First-principles data

Compound  System  Functional  Remark  Minimum bond distance r$_{min}$(Al–Al) [angstrom]  Longest Al–Al bond [angstrom]  Al–Cl bond length to the adsorbate [angstrom]
bare Al(111)  surface Al atom (bonded to 6 Al, and to Cl of the adsorbate; 0.4 Å above the adsorbate-free surface's top heavy atom) beside reacted SiH2Cl2 (split into ClH2Si (on Al) and Cl (on Al)), coverage 0.91 per nm²  r²SCAN+rVV10  other products may be lower  2.82  2.88  2.22